First-principles data

reaction NiCp2* → Ni(cyclo[CCHCHCHCH])(Cp)* + H* on Ni/Si-terminated NiSi(111) precovered with 2.6 N(CH3)2 per nm², 1.54 nm² cell / optB88-vdW//rev-vdW-DF2 (remark: the same calculation in rev-vdW-DF2 missed its lab check on clean surfaces' barriers) / activation barrier from the adsorbed reactant: 0.70 eV / energy of the transition state less that on the clean surface, both relative to the gas: 0.36 eV
amorphous InGaZnO4, O atom (bonded to 1 In, 2 Ga and 1 Zn; 3.36 Å from the defect) at an O vacancy with one H 2.3 Å away (charge +1; as H on metal; the missing O was bonded to 1 In, 1 Ga and 2 Zn; the metals nearest to the vacant site are Ga at 2.0 Å, Zn at 2.2 Å, Zn at 2.4 Å, In at 3.0 Å and Ga at 3.1 Å) / r²SCAN (remark: not checked against measurements; a learned potential made the glass; without the cell's charged background, about 0.2 eV higher per unit of positive charge; with the core hole its sign may differ) / initial-state O 1s binding-energy shift (relative to its element's mean in the defect-free film): 0.96 eV / initial-state O 1s binding-energy shift (relative to the same atom without the defect): 0.51 eV
amorphous Ga-Zn oxide (Ga:Zn = 1:1), O atom (of a hydroxyl; neighbours Zn at 1.91 Å (which has 4 O), Zn at 1.99 Å (4 O), Ga at 2.35 Å (5 O); H at 0.993 Å; 0.99 Å from the defect) at interstitial H (charge +1; as a hydroxyl; nearest metals Zn at 2.2 Å, Zn at 2.5 Å, Ga at 2.7 Å, Zn at 2.7 Å and Ga at 2.8 Å), 1 eV broadening, energy scale calibrated to ZnO's measured peak / r²SCAN with a full core hole (remark: not checked against measurements; a learned potential made the glass; includes a lasting rearrangement of the glass) / peak cross-section of the O K-edge absorption (the only peak): 1.25 Mb
initially bare Mo(110), then modified (added S: 1.2 per nm²), recoil ejection of MoS from the surface, kick along the outward normal to the group MoS as a whole with ligands that it shared with its neighbours, which has 10 Mo-Mo and 3 S-Mo bonds to the surface and whose Mo lies 1.66 Å below the highest atom, 0.84 nm² cell at 0 K / r²SCAN molecular dynamics (remark: not checked against measurements) / outward kinetic energy left to the Mo once it has escaped (estimated after a recoil of 10.77 eV): 0.15 eV / outward kinetic energy left to the Mo once it has escaped (estimated after a recoil of 11.14 eV): 0.37 eV / outward kinetic energy left to the Mo once it has escaped (estimated after a recoil of 11.91 eV): 0.52 eV / outward kinetic energy left to the Mo once it has escaped (estimated after a recoil of 12.56 eV): 0.63 eV / outward kinetic energy left to the MoS once it has escaped (estimated after a recoil of 16.18 eV): 4.28 eV
Si dangling bond with three O back-bonds plus an added F atom near the interface between SiO2 and Si(110), model 2, 3.5 Å into the amorphous SiO2 from interface 1 / r²SCAN (remark: one site in one model; the site was built around H, so may be tight; a lower structure may be missing; not checked against measurements) / passivation reaction energy (negative if exothermic) exchanging atoms with F2 molecules (Fermi level at mid-gap of Si): -5.89 eV / passivation reaction energy (negative if exothermic) from HF, releasing 1/2 H2 (Fermi level at mid-gap of Si): -3.07 eV
zinc-blende GaAs (F-43m), interstitial H adjacent to a S-for-As substitution (H_i–S_As), charge 0, C3v symmetry, local vibrational mode: the 2nd highest of 4, a bend or wag of H across its bond to Ga, 2-fold degenerate / HSE06 at r²SCAN's lattice / harmonic wavenumber (64-site cell, one k-point): 790 cm-1
Si vacancy near the SiO2/Si0.75Ge0.25(110) interface (Si0.75Ge0.25 strained to Si), 0.8 Å into the Si0.75Ge0.25 from interface 1, at a site bonded to 1 O + 3 Si / HISS (remark: one site in one model; shallow levels aren't counted; includes a wider rearrangement of the stack; a charge may be bound only by the small cell) / stable charge with the Fermi level at the VBM of Si0.75Ge0.25: 1 e / stable charge with the Fermi level at the CBM of Si0.75Ge0.25: -1 e
monoclinic ZrO2 (P21/c), Fe on Zr's site, net spin 5 μB at charge -1 and 4 μB at charge -2 / DD-r²SCAN (remark: the host also self-traps holes; such values missed their lab check) / vertical emission energy if radiative (hole capture at charge -2): 2.99 eV / vertical photoionization energy (hole release from charge -1): 4.94 eV
(111)-oriented polar orthorhombic Hf0.5Zr0.5O2 (space group Pca2_1) between short-circuited (0001)-oriented ruthenium electrodes, 6 cation planes thick, ordered alloy, hcp Ru strained to fit the film, single domain, polarization counted from cubic fluorite / r²SCAN+rVV10 (remark: not checked against measurements) / lower principal strain of the electrode to fit the film (positive if tensile): -0.1 % / higher principal strain of the electrode to fit the film (positive if tensile): 2.6 %
α-cristobalite SiO2(101) surface with 4.9 single silanol groups per nm², band of the O-H stretch of hydrogen-bonded OH bonded to Si (one mode per cell) at the reacting site after the step O-Mo(NMe2)3* → O-MoH(NMe2)2* + MeN=CH2 (earlier: Mo(NMe2)4 binds at O-H and loses NMe2 as HNMe2), 1.6 nm² cell / r²SCAN+rVV10 (remark: such values missed their lab check in r2SCAN+rVV10; the product may have lower forms) / harmonic wavenumber: 3447 cm-1 / harmonic wavenumber with D in place of H: 2513 cm-1
IrSi (Pnma), Zr migration by the vacancy mechanism, on Ir's site, paired with a vacancy of Ir, axes b < a < c / r²SCAN (remark: not checked against measurements; may not be converged with the cell's size) / solute-vacancy binding energy (positive if they attract): 0.38 eV
non-crystalline In-Ga oxide of metal composition In:Ga = 2:1, In atom (bonded to 6 O; 2.78 Å from the defect) at interstitial H (charge +1; as a hydroxyl; nearest metals In at 2.6 Å, In at 2.8 Å, In at 2.8 Å, Ga at 3.3 Å and In at 3.6 Å) / r²SCAN (remark: not checked against measurements; a learned potential made the glass; without the cell's charged background, about 0.2 eV higher per unit of positive charge; with the core hole its sign may differ) / initial-state In 1s binding-energy shift (relative to its element's mean in the defect-free film): 0.61 eV / initial-state In 1s binding-energy shift (relative to the same atom without the defect): 0.02 eV
the gas-phase abstraction ScCp2Cl + CH3 → ScCp2 + CH3Cl / transition-state theory with Eckart tunneling on PBE0-D3(BJ)//ωB97X-D3(BJ) (remark: not checked against measurements) / log10 of the rate constant in cm³ molecule⁻¹ s⁻¹ (100 °C, high-pressure limit): -26.9 / log10 of the rate constant in cm³ molecule⁻¹ s⁻¹ (200 °C, high-pressure limit): -23.6 / log10 of the rate constant in cm³ molecule⁻¹ s⁻¹ (300 °C, high-pressure limit): -21.7 / log10 of the rate constant in cm³ molecule⁻¹ s⁻¹ (400 °C, high-pressure limit): -20.4
amorphous In-Ga-Zn-O (In:Ga:Zn = 1:3:6), Zn atom (bonded to 4 O; 2.52 Å from the defect) at interstitial H (charge +1; as a hydroxyl; nearest metals Zn at 2.5 Å, Ga at 2.7 Å, In at 2.8 Å, Zn at 3.0 Å and Zn at 3.1 Å) / HSE06 on r²SCAN geometries (remark: such values missed their lab check; a learned potential made the glass) / quadrupole coupling C_Q of ⁶⁷Zn: -23.8 MHz
cubic diamond (C), Mg substitutional adjacent to an Al substitutional (MgC–AlC), charge 0, spin 1/2, about Cs symmetry, nucleus: Al with 6 C at 1.88 to 2.26 Å and 1 Mg at 2.16 Å, part of the defect, 1.93 Å from the atom with the most spin / HSE06 (remark: the isotropic part lacks core polarization) / principal ²⁷Al hyperfine value (smallest in size): -57.1 MHz / principal ²⁷Al hyperfine value (middle in size): -81.8 MHz / principal ²⁷Al hyperfine value (largest in size): -85.3 MHz
Rh(100) with adsorbed cyclo-C(CO)CHCHCHCH / detailed balance with unit sticking on RPBE//rev-vdW-DF2 (remark: the same calculation in rev-vdW-DF2 missed its lab check on binding energies) / log10 of the desorption rate constant in s⁻¹ (200 °C): -5.2 / log10 of the desorption rate constant in s⁻¹ (300 °C): -1.1 / log10 of the desorption rate constant in s⁻¹ (400 °C): 1.8